{"formula": "CuNb3O8", "sg": "#14", "xc": "the study of doping limits (r²SCAN, against HSE06's band edges)", "n-type doping limit below the conduction-band bottom [eV]": 1.16, "p-type doping limit above the valence-band top [eV]": -0.04}